DFT results

Task: estimate the r2SCAN result for N-site Ru in Ta₄N₃ (I4/mmm, #139) (B1-derived structure with ordered vacancies, energetically preferred inequivalent site).
Answer: Bader charge on Ru -1.66 e, magnetic moment on the Ru atom 0 Bohr magnetons, trace of the relaxation volume tensor 15.3 Å³ and nearest Ru–Ta separation 2.37 angstrom

Task: estimate the r²SCAN+rVV10 result for the reaction Ga(C2H5)2* + F* → Ga vacancy + GaF(C2H5)2(g) at a top Ga atom (originally bonded to 5 F) on GaF3(01-12) at its fivefold site (2.01 nm² cell) (remark: not checked against measurements; a state may be metastable).
Answer: etch product desorption energy 2.79 eV

Task: estimate the r²SCAN+rVV10 result for initially bare 4H-SiC(11-20), after adsorbing 3.7 HBr per nm² (1.07 nm² cell) (remark: from a provisional projection).
Answer: average C-Si back-bond ICOHP before surface modification (bonds that stay intact, surface C that receives 1 added H) -8.53 eV and mean ICOHP of remaining carbon–silicon back bonds after the modification at surface C attached to 1 added H -7.33 eV

Q: What does optB86b-vdW on r²SCAN geometries give for solute Re atoms in TiB₂ (P6/mmm, #191) (chemical potentials bounded by the elemental phases or spontaneous vacancy formation, competing compounds not considered) (remark: not checked against measurements; may not be converged with the cell's size; this route is in doubt)?
A: The equilibrium interstitial diffusion activation energy Q in the Ti-rich limit, measured from its lowest-energy site is 10.17 eV and the equilibrium interstitial diffusion activation energy Q in the B-rich limit, measured from its lowest-energy site is 13.46 eV.

Task: estimate the PBE0-D3(BJ)//ωB97X-D3(BJ) result for the reactant complex of the gas-phase abstraction Ru(cymene)(chd) + CH3 → Ru(cyclo[C(C(CH3)2)CHCHC(CH3)CHCH])(chd) + CH4 (doublet; chd: 1,3-cyclohexadiene, cymene: p-cymene) (remark: not checked against measurements).
Answer: enthalpy relative to the separated reactants at 298 K -6.3 kJ/mol

Q: What does PBEsol give for the band of the antisymmetric deformation of CH3 bonded to Ru and Si (mixed with the antisymmetric deformation of CH3 bonded to Si; the higher in wavenumber of 2 such; 2 modes per cell) at the reacting site before the step SiMe3* → SiMe2* + Me* (earlier: SiMe3(NMe2) dissociates at its bond to NMe2) on clean Ru(0001) (lateral cell size 1.0 nm²) (remark: such values missed their lab check in r2SCAN+rVV10)?
A: The mean harmonic wavenumber weighted by IR intensity is 1373 cm-1.

Q: What does RPBE//rev-vdW-DF2 give for SiH₃Cl(ads) → SiH₃(ads) + Cl(ads) on TaSi₂(101̄2) (Si termination, Si precoverage 11.8 nm⁻²) (simulation cell of 1.53 nm² in the surface plane) (remark: it binds differently on the clean surface)?
A: The change in apparent activation energy relative to the clean surface, both measured from the gas phase is 0.72 eV.

Q: What does PBEsol ΔSCF on r²SCAN+rVV10 geometries give for an O atom (bonded to C and Si, and to Si of the surface) of intact adsorbed SiPh(OMe)3 on dried amorphous SiO2, with strained, exposed Si and 1.4 free OH per nm² (coverage 0.69 per nm²) (remark: not checked against measurements; one small patch, and a learned potential made the glass; the surface is metastable, as it has a lower form; at best metastable, as a reacted form is lower)?
A: The core-level O 1s binding-energy shift (relative to O bonded to C and Si in gaseous SiPh(OMe)3) is 2.08 eV.

Task: estimate the r²SCAN ΔSCF result for an O atom (of a hydroxyl; neighbours Zn at 2.05 Å (which has 4 O), Zn at 2.12 Å (4 O), In at 2.25 Å (6 O); H at 0.971 Å; 0.97 Å from the defect) at interstitial H (charge +1; as a hydroxyl; nearest metals Zn at 2.4 Å, Zn at 2.5 Å, In at 2.7 Å, In at 2.7 Å and Zn at 3.0 Å) in amorphous In-Zn oxide (In:Zn = 1:2) (remark: a learned potential made the glass; without the cell's charged background, about 0.2 eV higher per unit of positive charge).
Answer: O 1s binding energy relative to the average for oxygen in the defect-free film 2.06 eV

Task: estimate the harmonic transition-state theory on rev-vdW-DF2 result for the reaction Ir(EtCp)(chd)* + O* → Ir(chd)* + cyclo[C(CH2CH3)(O)CHCHCHCH]* on Ir(211) (chd: 1,3-cyclohexadiene) (remark: this method missed its lab check on barriers; a much lower path may exist; only an estimate, as no saddle converged).
Answer: log10 of the reverse rate coefficient in s⁻¹ per surface site at 300 °C, for unit coverages of the reacting species -24.2

Task: estimate the RPBE ΔSCF on r²SCAN+rVV10 geometries result for a surface Pt atom (bonded to O and 9 Pt, and to Ru of the adsorbate; 1.1 Å below the adsorbate-free surface's top heavy atom) beside the adsorbed product of the step Ru(dmbd)(CO)3 → C9H9O3Ru* + H* (Ru(dmbd)(CO)3 dissociates at a C-H bond of one of the diene's methyls; dmbd = 2,3-dimethylbutadiene) on Pt(111), with a quarter layer of O in fcc hollows (2×2) (coverage 0.94 per nm²) (remark: its lab check passed, but had no case like this; the program warned about the relaxation's electronic state; the product may have lower forms).
Answer: Pt 4f7/2 core-level binding energy (CLBE, Fermi-level reference, aligned to one measured peak) 71.39 eV and Pt 4f7/2 BE shift from the substrate signal 0.33 eV

Task: estimate the ωB97X-D3(BJ) result for the reactant complex of the gas-phase ligand exchange Cu(iPr-amd) + SiH2I2 → CuI + SiH2IN(C(CH3)(NCH(CH3)2))(CH(CH3)2) (singlet; iPr-amd: N,N'-diisopropylacetamidinate).
Answer: S − S(separated reactants) at 298 K and 1 bar -183.0 J/(mol K), Cu–Si distance for the extra bond between the two reactants 2.27 angstrom, Cu–Si Mayer BO (additional inter-reactant bond) 0.61, Cu–H distance for the extra bond between the two reactants 1.54 angstrom, Cu–H Mayer BO (additional inter-reactant bond) 0.44 and Hirshfeld partial charge summed over the first reactant's atoms 0.03 e

Q: What does r²SCAN on HSE06 geometries give for a pair made of Na at an interstitial site and a substitutional Zn atom in Si (charge 0, spin 1/2, about Cs symmetry, nucleus: Si with 4 Si at 2.33 to 2.35 Å, 3.86 Å from the atom with the most spin) (remark: probably depends on the cell's size)?
A: The net spin within the atom's Voronoi cell is 0.025 electrons.

Task: estimate the r²SCAN molecular dynamics result for the recoil ejection of Mo from the surface of pristine Mo(110) after an uptake of 14.3 H atoms nm⁻² (kick along the outward normal to Mo, 10 Mo-Mo and 3 Mo-H bonds to the surface, 1.08 Å below the highest atom, 0.84 nm² cell at 0 K, one trajectory at 8.582 eV recoil).
Answer: maximum force opposing ejection of the Mo atom 3.05 eV/Å, Mo rise at F_max 0.48 angstrom, exit angle relative to the surface normal as the molybdenum breaks free 23 °, in-plane kinetic energy of Mo on leaving the surface 0.08 eV, E_kin of the slab at the instant the ejected Mo clears the surface 0.39 eV and maximum substrate atom displacement at the moment of Mo escape 0.43 angstrom

Task: estimate the HSE06 ΔSCF on r²SCAN geometries result for an O atom (neighbours Ga at 1.82 Å (which has 4 O), Ga at 1.91 Å (5 O), In at 2.17 Å (6 O)) in amorphous phase of In-Ga-Zn-O with 2:3:1 cation stoichiometry (pristine structure from quench run 6) (remark: not checked against measurements; a learned potential made the glass).
Answer: O 1s binding energy relative to the average for oxygen in the defect-free film -0.45 eV

Q: What does r2SCAN give for an O atom (bonded to 3 Ga; 3.04 Å from the defect) at an O vacancy (charge 0; the missing O was bonded to 2 In and 2 Ga; nearest metals Ga at 1.5 Å, In at 1.8 Å, In at 2.2 Å, Ga at 2.5 Å and Ga at 3.7 Å) in amorphous ternary oxide containing indium and gallium in a mole ratio of 1 to 2 (remark: such values missed their lab check; a learned potential made the glass)?
A: The ¹⁷O quadrupole coupling constant (C_Q) is 5.32 MHz and the η (EFG) is 0.24.

Task: estimate the RPBE//r²SCAN+rVV10 result for the etch step (*Ge)2(*GeH)Ge• + SF4(g) → (*Ge)2(*GeH)GeF + SF3(g) (the dangling bond taking F from SF4) on Ge(100)-(2×1), with one H on each dimer atom (1.28 nm² cell) (remark: not checked against measurements; a structure isn't fully relaxed).
Answer: reaction energy ΔE_r (free reactants → free products) -0.82 eV and E_des of the gaseous product -0.46 eV

Q: What does r²SCAN on r²SCAN+rVV10 geometries give for a C atom (in a molecule with no bond to the surface; bonded to H, O and C) of intact adsorbed benzaldehyde on hydroxylated α-Al₂O₃(0001) surface with 15.3 bridging OH groups per nm² (coverage 0.73 × 10¹⁴ cm⁻²)?
A: The ground-state Bader charge of C is 1.00 e.

Q: What does DD-r²SCAN give for Si-site Bi in Si₂N₂O (Cmc2₁, #36) (lowest-energy configuration for each charge state) (remark: not checked against measurements)?
A: The relaxation volume ΔV_rel of the +1 charge state, Fermi energy at the valence band edge is 9.0 Å³, the relaxation volume at charge +1, Fermi level at the bottom of the conduction band is 19.1 Å³, the slope of defect formation energy vs. (001) biaxial tensile strain, charge state +1, Fermi level at VBM is -138 meV/% and the rate of change of formation energy with axial tensile strain, stress applied along [100] only, charge +1, electron chemical potential at the valence band maximum is -57 meV/%.

Q: What does PBEsol give for C atoms dispersed at random in the lattice interstices of CoSi₂ (Fm3̄m, #225) (12.1 per 100 lattice sites, begun on the site that a DFT search chose, begun with parallel moments) (remark: the interstitials may not be on their most stable site; many defects may have changed form on relaxing; some light atoms bonded to each other; not fully relaxed)?
A: The typical nearest-neighbor distance d(C–C) is 3.02 angstrom, the typical interatomic distance from carbon to the closest cobalt atom is 1.92 angstrom, the typical interatomic distance from carbon to the closest silicon atom is 1.82 angstrom, the typical nearest-neighbor distance d(Co–Co) is 3.67 angstrom, the typical interatomic distance from cobalt to the closest silicon atom is 2.23 angstrom and the typical nearest-neighbor distance d(Si–Si) is 2.54 angstrom.

Q: What does r2SCAN give for an O atom (bonded to 1 In, 1 Ga and 1 Zn; 3.05 Å from the defect) at interstitial H (charge -1; as H on metal; nearest metals In at 1.8 Å, In at 2.1 Å, Zn at 2.2 Å, Zn at 2.4 Å and Zn at 3.2 Å) in amorphous phase of In-Ga-Zn-O with 1:1:4 cation stoichiometry (remark: such values missed their lab check; a learned potential made the glass; usually not the lowest form at this charge)?
A: The ¹⁷O quadrupole coupling constant (C_Q) is 5.10 MHz and the η (EFG) is 0.47.

Task: estimate the PBEsol ΔSCF on r²SCAN+rVV10 geometries result for a surface Ga atom (bonded to 5 O and F; 2.9 Å below the adsorbate-free surface's top heavy atom) beside reacted SiMe3Cl (split into C3H9Si (on F) and Cl (on Ga)) on β-Ga₂O₃(010) fluorinated with 2.9 terminal F and 8.7 bridging F per nm² (coverage 0.73 × 10¹⁴ cm⁻²) (remark: its lab check passed, but had no case like this; the surface is metastable, as it has a lower form; its calibration, in a metal, may not carry over; other products may be lower).
Answer: Ga 2p3/2 core-level binding energy (CLBE, from the surface's pre-adsorption vacuum level, aligned to one measured peak) 1124.34 eV

Task: estimate the ωB97X-D3(BJ) (ωB97X-V for some structures) result for an intermediate in the gas-phase exchange of ligands between W(CH₃)₃Br₂ and Al(CH₃)₃ to give W(CH₃)₄Br and Al(CH₃)₂Br (doublet, before the old bond breaks but after the new one forms).
Answer: S − S(separated reactants) at 298 K and 1 bar -204.5 J/(mol K)

Task: estimate the RPBE//rev-vdW-DF2 result for the reaction Cu(P(CH3)3)Cp(g) + Al(CH3)3(g) → Cu(s) + Al(CH3)2Cp(g) + P(CH3)3(g) + 1/2 C2H4(g) + 1/2 H2(g) (remark: this method missed its lab check, putting depositions too far uphill).
Answer: electronic energy of reaction 0.05 eV, Gibbs free energy change at 200 °C for gaseous reactants and products each at 1 bar -0.53 eV, Gibbs free energy change at 300 °C for gaseous reactants and products each at 1 bar -0.63 eV and Gibbs free energy change at 400 °C for gaseous reactants and products each at 1 bar -0.73 eV

Q: What does HSE06 on r²SCAN geometries give for an In atom (bonded to 5 O; 3.60 Å from the defect) at interstitial H (charge +1; as a hydroxyl; nearest metals In at 2.5 Å, Zn at 2.5 Å, In at 2.6 Å, In at 2.8 Å and In at 3.0 Å) in amorphous phase of In-Ga-Zn-O with 4:1:1 cation stoichiometry (remark: such values missed their lab check, which had only other elements; a learned potential made the glass; the sign means little, as η is near 1)?
A: The nuclear quadrupole interaction constant C_Q(¹¹⁵In) is 203 MHz.

Task: estimate the r²SCAN molecular dynamics result for the recoil ejection of Si from the surface of β-Si₃N₄(101̄0) (bare, then 2 N exchanged for 3 O, 3.0/nm²) (kick along the outward normal to Si, 1 Si-N and 3 Si-O bonds to the surface, 1.04 Å below the highest atom, 1.32 nm² cell at 0 K, one trajectory at 22.08 eV recoil).
Answer: maximum force opposing ejection of the Si atom 10.42 eV/Å, Si rise at F_max 0.63 angstrom, exit angle relative to the surface normal as the silicon breaks free 25 °, in-plane kinetic energy of Si on leaving the surface 0.33 eV, E_kin of the slab at the instant the ejected Si clears the surface 3.92 eV and maximum substrate atom displacement at the moment of Si escape 2.15 angstrom

Q: What does r2SCAN give for Ce-site Sc in cubic CeO₂ (charge -1, atom: O with 1 Sc at 2.33 Å and 3 Ce at 2.33 Å, 2.3 Å from the defect)?
A: The ground-state Bader charge of O is -1.22 e and the shift in the QTAIM atomic charge of O from its value in the defect-free crystal is -0.03 e.

Task: estimate the r²SCAN+rVV10//rev-vdW-DF2 result for Ni(dmap)2 adsorbed on Al/Ni-terminated NiAl(110) precovered with 1.8 dmap per nm² (1.64 nm² cell, dmap: 1-dimethylamino-2-propoxide) (remark: the same calculation in rev-vdW-DF2 missed its lab check on clean surfaces; the search may have missed a lower arrangement of the layer; the clean surface was searched harder than the layer; it binds differently on the clean surface).
Answer: ΔE_ads relative to the clean surface (positive = weaker adsorption) 1.64 eV

Task: estimate the HSE06 on r²SCAN geometries result for an O atom (bonded to 2 In and 1 Ga; 3.37 Å from the defect) at an O vacancy holding one H (charge +1; as H on metal; the missing O was bonded to 2 In and 2 Ga; nearest metals Ga at 2.0 Å, In at 2.0 Å, In at 2.2 Å, Ga at 2.5 Å and Ga at 3.7 Å) in amorphous ternary oxide containing indium and gallium in a mole ratio of 2 to 1 (remark: such values missed their lab check; a learned potential made the glass).
Answer: ¹⁷O quadrupole coupling constant (C_Q) 5.19 MHz

Q: What does optB86b-vdW give for a bilayer of H-WSeTe (Se-W-Te from the bottom) in AbA BaB stacking (atomic planes listed from the bottom, A/B/C for anions and a/b/c for cations) (remark: not checked against measurements; sensitive to the choice of valence shells)?
A: The spacing of the atomic planes bounding the van der Waals gap is 3.294 angstrom.

Q: What does HSE06 ΔSCF on r²SCAN+rVV10 geometries give for a surface Hf atom (bonded to 4 O and 2 F, and to F of the adsorbate; 1.1 Å below the adsorbate-free surface's top heavy atom) beside reacted hexafluoroacetylacetone (enol) (split into C5HF6O2 (on Hf) and H (on O)) on F-terminated monoclinic HfO₂(001) (7.6 bridging F/nm²) (coverage 0.95 × 10¹⁴ cm⁻²) (remark: its lab check passed, but had no case like this; one of several forms of this termination; the surface is metastable, as it has a lower form; other products may be lower; less sure for a transition metal in a compound)?
A: The Hf 4f7/2 BE shift from the substrate signal is 0.18 eV.

Q: What does ωB97X-D3(BJ) give for CoH(PF₃)₃ + Si₂H₆ → CoH(SiH₃)₂(PF₃)₃ (gas phase, oxidative addition)?
A: The ΔS of reaction at 1 bar and 298 K is -189.9 J/(mol K) and the zero-point vibrational energy contribution to the heat of reaction is 14.0 kJ/mol.